Simulation summary

hydroxylated (101) face of α-cristobalite SiO₂ with 4.9 OH nm⁻² present as single silanols, band of the bend of OH bonded to Si (mixed with the Si-O stretch of OH bonded to Si; motion of the slab's own bonds; the higher in wavenumber of 2 such; 2 modes per cell) at the reacting site before the step O-SiMe3* + AlMe3 → O-AlMe2* + SiMe4 (earlier: SiMe3(NMe2) binds at O-H and loses NMe2 as HNMe2), cell area 1.6 nm² / r2SCAN+rVV10 / contribution of the assigned motion to the band: 45 %
Ge(100)-(2×1), with one SH and one H on each dimer, and every SH on the same side of the row, etch step (*Ge)2(*GeH)Ge(SH) + HF(g) + H2O(g) → (*Ge)2(*GeH)GeF + H2O(g) + H2S(g) (HF replacing SH, with H2O as the proton's relay), at a site where one Ge atom starts bonded to S at 2.26, Ge at 2.45, Ge at 2.46, Ge at 2.50 Å, 1.28 nm² cell / rev-vdW-DF2//r2SCAN+rVV10 (remark: r2SCAN+rVV10 missed its lab check on barriers) / activation energy from the adsorbed state: 1.01 eV / relative energy of the transition state, with the separated reactants as zero: -0.02 eV / reverse activation barrier relative to the adsorbed products: 0.06 eV / effective activation energy Ea,eff (largest uphill climb from any state to a later one, desorption included): 1.25 eV
GaF₃ (amorphous), ligand transfer F* + SiCl2(CH3)2 → Cl* + SiFCl(CH3)2, which hands Cl to a top Ga atom (originally bonded to 5 F), 1.39 nm² surface cell / transition-state theory on rev-vdW-DF2//r2SCAN+rVV10 (remark: r2SCAN+rVV10 missed its lab check on barriers; one site of one small amorphous model) / common logarithm of the reaction frequency per free site in s⁻¹ at 150 °C, gas supplied at 1 Torr: 2.2 / common logarithm of the reaction frequency per free site in s⁻¹ at 250 °C, gas supplied at 1 Torr: 1.8 / common logarithm of the reaction frequency per free site in s⁻¹ at 350 °C, gas supplied at 1 Torr: 1.6 / log10 of the rate constant (s⁻¹) from the adsorbed state at 150 °C: 8.8 / log10 of the rate constant (s⁻¹) from the adsorbed state at 250 °C: 9.4 / log10 of the rate constant (s⁻¹) from the adsorbed state at 350 °C: 9.9
the gas-phase ligand exchange Ni(acac)2 + SiH(CH3)3 → NiH(acac) + Si(CH3)3(OC(CH3)(CHC(CH3)(O))), acac: acetylacetonate / transition-state theory with Eckart tunneling on PBE0-D3(BJ)//ωB97X-D3(BJ) (remark: not checked against measurements; a ground state's spin is unsure) / log10 of the high-pressure-limit rate constant (cm³ molecule⁻¹ s⁻¹) at 100 °C: -27.2 / log10 of the high-pressure-limit rate constant (cm³ molecule⁻¹ s⁻¹) at 200 °C: -24.8 / log10 of the high-pressure-limit rate constant (cm³ molecule⁻¹ s⁻¹) at 300 °C: -23.3 / log10 of the high-pressure-limit rate constant (cm³ molecule⁻¹ s⁻¹) at 400 °C: -22.2
amorphous In-Ga-Zn oxide (In:Ga:Zn = 5:1:3), O atom (neighbours Zn at 1.90 Å (which has 4 O), Zn at 2.01 Å (4 O), Zn at 2.03 Å (4 O), In at 2.29 Å (5 O); 3.36 Å from the defect) at an O vacancy (charge +2; the missing O was bonded to 2 In and 2 Zn; nearest metals In at 2.1 Å, Zn at 2.4 Å, In at 2.6 Å, Zn at 2.8 Å and Zn at 2.8 Å), 1 eV broadening, energy scale calibrated to ZnO's measured peak / LAK with a full core hole on r2SCAN geometries (remark: not checked against measurements; a learned potential made the glass; includes a lasting rearrangement of the glass) / O K-edge XANES peak height (absolute cross section, peak 1 of 3): 1.09 Mb / O K-edge absorption cross section at the 2nd of 3 peaks: 0.86 Mb / maximum cross-section of the 3rd of 3 peaks in the O K-edge absorption spectrum: 0.39 Mb
amorphous In-Ga oxide (In:Ga = 1:5), In atom (neighbours O at 2.14, 2.16, 2.18, 2.18, 2.21 and 2.37 Å; nearest metal Ga at 2.97 Å; 3.99 Å from the defect) at an O vacancy (charge +2; the missing O was bonded to 3 Ga; nearest metals Ga at 1.4 Å, Ga at 2.2 Å, Ga at 2.4 Å, Ga at 3.4 Å and Ga at 3.5 Å) / HSE06 on r2SCAN geometries (remark: such values missed their lab check, which had only other elements; a learned potential made the glass; the structure isn't a minimum in HSE06; includes a lasting rearrangement of the glass) / nuclear quadrupole interaction constant C_Q(¹¹⁵In): -174 MHz / EFG asymmetry parameter η: 0.84
monoclinic HfO2 [P21/c], Sr on Hf's site, charge -1, spin 1/2, about C1 symmetry, nucleus: Hf with 7 O at 1.97 to 2.30 Å, 2.09 Å from the atom with the most spin / HSE (remark: this charge is never the stable one) / N↑ − N↓ in the atom's Voronoi cell: -0.012 electrons / s-orbital spin population in the atom's PAW sphere: -0.001 electrons / Nd↑ − Nd↓ in the atom's PAW sphere: -0.012 electrons
Si3Ge (P-4m2) with Ga on 0.521% of the Si sites (1.9×10²⁰ cm⁻³), ordered alloy, periodic array of neutral dopants, site beside 2 Si and 2 Ge, at the undoped r2SCAN lattice, site symmetry mm2, no spin-orbit coupling / r²SCAN (remark: not checked against measurements; another form is close in energy, and other methods may prefer it) / depth of the Fermi level below the VBM (pristine host, same hole density, compensating jellium): 0.124 eV
reaction AlI₃* → AlI₂* + I* on Al/Ni-terminated NiAl(110) precovered with 3.7 (Cp) per nm², surface cell area 1.64 nm² / optB88-vdW//rev-vdW-DF2 (remark: the same calculation in rev-vdW-DF2 missed its lab check on clean surfaces' barriers; the barrier may be too high, as the path starts above the reactants' lowest state; the saddle has no imaginary mode on a rigid slab; any barrier to entering the layer is left out) / transition-state energy relative to the gas-phase reactant: -0.09 eV
clean GaN(101̄0), C atom (bonded to O and W, and to N of the surface) of intact adsorbed W(CO)6, adsorbed at an areal density of 1.01/nm² / HSE06 ΔSCF on r2SCAN+rVV10 geometries (remark: its lab check passed, but had no case like this; at best metastable, as a reacted form is lower; less sure, as electrons probably drifted into a level that the hole pulls down) / C 1s binding energy (referenced to the vacuum level of the adsorbate-free surface, calibrated to one measured line): 292.11 eV
alpha-GeSe [Pnma], Te on Se's site / r2SCAN+rVV10 / net atomic charge of Te from Bader analysis, defect charge state 0: -0.39 e
amorphous gallium zinc oxide with an atomic Ga:Zn ratio of 5:1, O atom (bonded to 2 Ga and 1 Zn; 3.86 Å from the defect) at an O vacancy holding one H (charge -1; as H on metal; the missing O was bonded to 3 Ga; nearest metals Ga at 1.8 Å, Ga at 1.8 Å, Ga at 1.9 Å, Zn at 3.6 Å and Ga at 3.6 Å) / LAK on r2SCAN geometries (remark: such values missed their lab check; a learned potential made the glass; metals trap two of the electrons; the sign means little, as η is near 1) / ¹⁷O QCC (C_Q): -4.72 MHz
HfSiO₄ [I4₁/amd, tetragonal], nitrogen dopant on an oxygen site adjacent to an yttrium dopant on a hafnium site, charge 0, spin 1, about Cs symmetry, nucleus: N with 1 Si at 1.77 Å, 1 Hf at 2.23 Å and 1 Y at 2.68 Å, part of the defect and with the most spin / PBEsol on HSE06 geometries / a_iso(¹⁴N): 16.1 MHz / dipolar hyperfine coupling T of ¹⁴N (A∥ = A_iso + 2T): -18.3 MHz / CQ(¹⁴N): -4.57 MHz / N↑ − N↓ in the atom's Voronoi cell: 1.507 electrons
dissociation of adsorbed N₂O into adsorbed N₂ and O on Ru(0001) with 1.9 preadsorbed Cp ligands per nm², surface cell area 1.59 nm² / rev-vdW-DF2 (remark: not checked against measurements) / reaction energy for separately adsorbed reactants and products: -2.63 eV
InGaZnO₄ in the amorphous state, nearest metal to an H on metal at interstitial H (charge -1) / LAK on r2SCAN geometries (remark: such values missed their lab check, which had only other elements; a learned potential made the glass; some sites include a lasting rearrangement of the glass; most sites probably have a lower form) / mean absolute nuclear quadrupole coupling constant C_Q of indium-115 across 17 sites where that atom is indium: 227 MHz / min abs(C_Q) for ¹¹⁵In over 17 sites where that atom is In: 111 MHz / unsigned quadrupolar coupling C_Q of the ¹¹⁵In nucleus, greatest value among 17 sites where the species is In: 415 MHz / variability (1 SD) in the magnitude of the ¹¹⁵In QCC (C_Q) across 17 In-occupied sites: 87 MHz / size of the quadrupole coupling C_Q of ¹¹⁵In, mean over the 9 sites where it's bonded to 4 O and 1 H: 254 MHz
ordered ZnSe₀.₂₅S₀.₇₅ [P4̄3m, cubic], argon interstitial defect, atomically ordered alloy / r²SCAN / net atomic charge of Ar from Bader analysis, defect charge state +2: -0.03 e / net atomic charge of Ar from Bader analysis, defect charge state 0: -0.06 e
gaseous NbO(OH)(OiPr)2, name: hydroxodiisopropoxooxoniobium / G0W0@ωB97X-D3(BJ)//ωB97X-D3(BJ) (remark: not checked against measurements) / ionization energy of occupied level 19, counted from the highest, degenerate levels grouped: 24.5 eV / ionization energy of occupied level 20, counted from the highest, degenerate levels grouped: 26.3 eV / ionization energy of occupied level 21, counted from the highest, degenerate levels grouped: 30.2 eV
4H-SiC [P63mc], Sc on Si's site next to a vacancy of Si, on the hexagonal site of Si and the quasi-cubic site of Si, net spin 2 μB at charge -1 and 3 μB at charge -2, in a metastable form at charge -1 / HSE (remark: the same atoms are lower as another defect; may be a broken-symmetry spin state; the spin is unsure; the pair isn't bound at some charges) / ε(-1/-2) − Ev: 1.67 eV / Ec − ε(-1/-2): 1.47 eV
interstitial H in amorphous In-Mg oxide (In:Mg = 5:1), 145-atom sample no. 3, Fermi level at the conduction band minimum, against ½H2 / HSE06 (relaxed in HSE06) (remark: a learned potential made the glass; not checked against measurements; includes a lasting rearrangement of the glass) / formation energy of a hydroxyl with two nearby trapped electrons at the most stable site in charge state -1: 0.63 eV
adsorbate-free Pt(111), C atom (in CO; bonded to O, and to 3 Pt of the surface; one of 2 alike) of the adsorbed product of the step Co(C5H5)(CO)* → Co(C5H5)* + CO* (earlier: CoCp(CO)2 dissociates at its bond to CO), adsorbed at an areal density of 0.94/nm² / r2SCAN+rVV10 (remark: the program warned about the relaxation's electronic state; the product may have lower forms) / bond length d(C-O): 1.19 Å / d_min(C_ads–Pt_surf): 2.08 Å / distance from C to the farthest surface Pt atom bonded to it: 2.09 Å / height above the topmost non-hydrogen atom of the adsorbate-free surface: 1.4 Å
initially unpassivated InP(110) with iodine adsorbed to an areal density of 1.4 atoms/nm², reaction HI(g) → I(surface) + 1/2 H2(g), 1.47 nm² surface cell / RPBE//r2SCAN+rVV10 (remark: r2SCAN+rVV10 missed its lab check on metals) / avg. reaction energy, zero to current coverage: -0.67 eV
TiTaN₂ [I4₁/amd, tetragonal], interstitial hydrogen (Hᵢ) diffusion / r2SCAN+rVV10 on rescaled r2SCAN geometries (remark: not checked against measurements; the real crystal is probably full of vacancies, unlike this ideal one) / migration barrier for 3D diffusion without ZPE correction: 1.03 eV / migration energy Em for three-dimensional diffusion including r2SCAN ZPE: 0.98 eV
SiH₃SiH₂* → SiH₃* + SiH₂* on the Si-terminated HfSi(210) surface (b < c < a) / harmonic transition-state theory on optB88-vdW//rev-vdW-DF2 (remark: the same calculation in rev-vdW-DF2 missed its lab check on barriers) / log10 of the backward rate constant in site⁻¹ s⁻¹ at 300 °C and unit coverages: 7.9
amorphous In-Ga-Zn oxide (In:Ga:Zn = 1:1:4), O atom (bonded to 4 Zn; 3.46 Å from the defect) at interstitial H (charge -1; as H on metal; nearest metals Zn at 1.6 Å, Ga at 2.2 Å, Ga at 2.6 Å, Ga at 3.0 Å and Zn at 3.1 Å) / HSE06 on r2SCAN geometries (remark: such values missed their lab check; a learned potential made the glass; usually not the lowest form at this charge; includes a lasting rearrangement of the glass) / ¹⁷O QCC (C_Q): 1.41 MHz
HNMe2 adsorbed on TiN(111), with a full layer of F in the places of the next N, non-dissociative adsorption, θ = 1.08 nm⁻² / r2SCAN+rVV10 (remark: not checked against measurements; an idealized termination) / E_ads (negative for stable adsorption): -0.36 eV
Pd₂Si [P6̄2m, hexagonal], sodium diffusion by exchange with a vacancy, substituting for Pd, as a complex with a vacant Pd site / PBEsol on r2SCAN geometries (remark: the same calculation in r2SCAN missed its lab check) / extrinsic diffusion activation energy (fixed vacancy concentration): 1.25 eV
H-capped 4H-SiC(112̄0), neutral P atom on C's site, 1.07 nm² supercell / r2SCAN+rVV10 (remark: its k-points omit Γ, so the gap may be too wide) / calculated gap of the thin slab with its surface states (with P in the fifth atomic layer): 0.57 eV / calculated gap of the thin slab with its surface states (with P in the top atomic layer, without that site's H): 3.50 eV
H₂O* + F* → HF* + OH* on Mo(321) (10.8 F/nm² precoverage), surface cell area 1.11 nm² / RPBE//rev-vdW-DF2 (remark: it binds differently on the clean surface) / transition-state energy relative to that on the clean surface, both referenced to the gas phase: 1.68 eV
interstitial H near the interface of Al2SiO5 on GaN(0001), 5.1 Å into the GaN from interface 2, the N face, (000-1), of GaN against Al2SiO5, bonded to 1 N at charge +1, bonded to 3 Ga at charge -1 / HSE (remark: one site in one model) / M_tot (spin) for charge state +1: 0.00 Bohr magnetons / nearest-neighbour distance of the H atom (H–N), q = +1: 1.005 Å / IAO charge of the H atom, charge state +1: 0.25 e
clean Si(111)-2×2 with adatoms, reaction Si3H8(g) → SiH(SiH3)2* + H* (dissociative adsorption; SiH(SiH3)2 goes to the Si adatom and H to the Si rest atom) at an adatom and the nearest rest atom (bare Si and bare Si), 1.54 nm² supercell / transition-state theory on HSE06-D3(BJ)//r2SCAN+rVV10 (remark: r2SCAN+rVV10 missed its lab check on barriers) / log10 of the rate constant (s⁻¹) for reaction from the adsorbed state at 800 °C: 9.4 / log10 of the rate constant (s⁻¹) for reaction from the adsorbed state at 1000 °C: 9.8
HF attack on a ScF₂(H₂O)-OSc(OH)₂(H₂O) cluster representing Sc₂O₃ with Sc–O bond rupture in aqueous medium, microsolvated by 3 extra waters, 1 mol/L etchant, metal binds the entering ligand first / PBE0-D3(BJ)/SMD//B3LYP-D4 (remark: this method missed its lab check; the change with temperature is unreliable; the metal has fewer neighbors than in many solids, so may react far more easily than its film; the metal may hold too few waters; ωB97M-V's barriers on metals are below measured ones; forms with a further bridge, which can be much lower, were left out) / log10(k_Eyring/s⁻¹) per bond at 80 °C with 1 mol/L etchant: 7.4
CH3CCCCH2 adsorbed on Al/Rh-terminated RhAl(110) precovered with 15.8 Al per nm², 1.01 nm² cell / rev-vdW-DF2 (remark: the surface itself rearranges) / nearest surface Al distance from adsorbate C: 2.01 Å / maximum C-C bond length within the adsorbate: 1.51 Å